According to GGA-PBEsol, O diffusion along the coincidence interface of Ir(111) with TiN(001) (matched at 16:11 surface cells, rotated by 4.3°, TiN strained by 3.6% and 0.3%) (remark: the same calculation in r2SCAN missed its lab check; an idealized interface) has an oxygen interstitial migration energy in the [-101] direction of 1.56 eV and an oxygen interstitial migration energy in the [1-21] direction of 1.56 eV.

According to r²SCAN+rVV10//rev-vdW-DF2, CH3O(ads) on CH2CHCH2-precovered Ru(0001) with a CH2CHCH2 areal density of 2.9 × 10^14 cm⁻² (1.02 nm² cell) (remark: the same calculation in rev-vdW-DF2 missed its lab check on clean surfaces) has a formation energy relative to CH4(g), H2O(g) and H2(g) of 0.41 eV and an adsorption energy difference from the bare surface (positive if weaker) of 0.09 eV.

According to rev-vdW-DF2, atomic C adsorbed on Ru/Si-terminated CsCl-type RuSi(110) precovered with 14.4 Si per nm² (0.97 nm² cell) (remark: the surface itself rearranges) has a q_ads (Bader) of -2.58 e, a ΔΦ_ads of 0.04 eV and a maximum harmonic vibrational wavenumber of the adsorbate of 796 cm-1.

At the rev-vdW-DF2 level, CH3 at Ni-terminated Ni2Si(100) (δ phase, b < a < c axis convention) precovered by 2.9 CH2CHCH2 per nm² (1.05 nm² cell) shows a shortest interfacial C–Si bond, adsorbate C to surface Si of 1.95 angstrom, a shortest interfacial C–Ni bond, adsorbate C to surface Ni of 2.25 angstrom and a longest C-H bond length in the adsorbate of 1.13 angstrom.

According to r²SCAN+rVV10, a surface O atom (bonded to 2 Zr, and to Si of the adsorbate; 0.1 Å above the adsorbate-free surface's top heavy atom) beside reacted SiMe3F (split into C3H9Si (on O) and F (on Zr)) on pristine monoclinic ZrO2(-111) (coverage 0.75 per nm²) (remark: other products may be lower) has a smallest bond length d(O–Zr) of 2.16 angstrom, a longest O–Zr bond of 2.20 angstrom and a r(O_surf–Si_ads) of 1.66 angstrom.

At the HSE06 hybrid DFT level, an Ir dopant on a Hf site in monoclinic hafnium oxide (charge -2, spin 1/2, about C1 symmetry, nucleus: Hf with 7 O at 2.04 to 2.30 Å, 3.59 Å from the atom with the most spin) (remark: hardly checked against measurements for such a metal; this charge is never the stable one; the isotropic part lacks core polarization) shows a hafnium-177 hyperfine interaction tensor eigenvalue closest to zero of 17.3 MHz, a principal component of A(¹⁷⁷Hf) with the second-largest magnitude of 17.3 MHz and a principal component of A(¹⁷⁷Hf) with the largest absolute value of 21.1 MHz.

According to r2SCAN meta-GGA, a 3C-SiC crystal (F-43m) with 3.0×10²¹ thallium atoms per cubic centimeter incorporated on 6.25% of its carbon sites (periodic array of neutral dopants, at the undoped r2SCAN lattice, no spin-orbit coupling) (remark: not checked against measurements) has a calculated energy gap of the pure host crystal of 1.720 eV.

According to HSE06 hybrid DFT, O vacancy with added N near the amorphous Al2O3/amorphous InGa3Zn2O8 interface (1.2 Å into the amorphous Al2O3 from interface 1) (remark: one site in one model; the passivant doesn't stay bonded at the defect; this method missed its lab check) has an A_iso(14N) of the atom with the highest spin population, q = +4 of 17.2 MHz.

According to HSE06 hybrid DFT, an N vacancy near the interface of SiO2 on Si3N4 (model 2) (2.2 Å into the amorphous Si3N4 from interface 2, at a site bonded to 3 Si) (remark: one site in one model; a metastable level; this method missed its lab check; includes rebonding) has an optical (vertical) transition level ε_opt(0→+1) with respect to the valence band maximum of amorphous Si3N4 of 0.20 eV, a Franck-Condon relaxation energy in charge state +1 after the vertical transition from 0 of 2.89 eV and a ΔQ = (Σ mi ΔR_i²)^½ between charge states +1 and 0 of 14.3 amu^½ Å.

According to RPBE on rescaled r²SCAN geometries, a freestanding 0.48-nm-diameter nanowire oriented along the [110] direction of dimolybdenum nitride (No. 141) (9 atoms per repeat, as Mo6N3) (remark: partly reconstructed from the ideal cut; functionals differ widely on its moments) has a density of states at the Fermi level of 0.361 states/(eV atom).

According to harmonic transition-state theory on rev-vdW-DF2, the CH3C(C)NCCHN* → CH3C(C)NC* + HCN* step on a mixed Al/Co-terminated CoAl(110) slab carrying 3.3 co-adsorbed AlCl per nm² (0.91 nm² cell) (remark: this method missed its lab check on clean surfaces' barriers; the barrier may be too high, as the path starts above the reactants' lowest state) has a log10 of the forward rate constant in s⁻¹ at 200 °C of 0.8, a log10 of the forward rate constant in s⁻¹ at 300 °C of 3.1, a log10 of the forward rate constant in s⁻¹ at 400 °C of 4.7 and a 300 °C reverse rate constant per site at unit coverages, log10(k/s⁻¹) of -5.6.

At the DD-PBE0 level, low-density a-InGaZnO4 (5.53 g/cm³) with interstitial O (at a site where it rests at charge 0 as a peroxide ion, with O bonded to Zn at 1.89 Å, In at 2.10 Å, and O bonded to Ga at 1.88 Å, Zn at 2.13 Å) (remark: a learned potential made the glass; not checked against measurements, and a related check on crystals missed; a single hole may be bound too weakly; one site in one model) shows a trap depth Ec − Et (0/1-) of 1.25 eV and an acceptor ionization energy (0/1-) of 2.27 eV.

At the HSE06 hybrid DFT level, a Bi dopant on an Al site in sapphire (alumina) (charge -1, spin 1/2, about C3 symmetry, nucleus: Al with 6 O at 1.91 to 1.93 Å, 3.12 Å from the atom with the most spin) (remark: the isotropic part lacks core polarization) shows a smallest-magnitude principal value of the ²⁷Al hyperfine tensor of -4.24 MHz, an intermediate-magnitude principal value of the ²⁷Al hyperfine tensor of -5.69 MHz and a ²⁷Al principal hyperfine constant Aii (largest in magnitude) of -5.69 MHz.

According to RPBE on rescaled r²SCAN geometries, interstitial C in hafnium nitride (No. 225) (another low site, C takes a site of N and pushes that atom out, C next to 1 N, host N displaced off the lattice sites, 0.01 Å from the nearest ideal N site) (remark: not checked against measurements) has a ΔE without ZPE vs. the lowest-energy r2SCAN site (C next to 6 Hf and 1 N, host N off-lattice) of 0.03 eV.

According to HSE06 hybrid DFT, a complex of a Ti dopant on a Mg site and a Mg vacancy in B1 magnesium oxide (charge -1, spin 1/2, about Cs symmetry, nucleus: O with 5 Mg at 2.11 to 2.16 Å and 1 Ti at 2.14 Å, 2.14 Å from the atom with the most spin) has a ¹⁷O HFC principal value Aii (lowest in magnitude) of -0.18 MHz, an intermediate-magnitude principal value of the ¹⁷O hyperfine tensor of 1.61 MHz, an oxygen-17 hyperfine interaction tensor eigenvalue farthest from zero of 2.22 MHz and a core-polarization contribution to the ¹⁷O isotropic hyperfine coupling constant of -0.34 MHz.

At the LAK on r²SCAN geometries level, an O atom (bonded to 2 Ga and 1 Zn; 3.83 Å from the defect) at interstitial H (charge -1; as H on metal; nearest metals Zn at 1.6 Å, Zn at 1.8 Å, Ga at 3.1 Å, Ga at 3.1 Å and Zn at 3.3 Å) in amorphous Ga-Zn mixed oxide with a molar Ga-to-Zn ratio of 1:1 (remark: such values missed their lab check; a learned potential made the glass; usually not the lowest form at this charge) shows a NQCC C_Q for ¹⁷O of 5.15 MHz.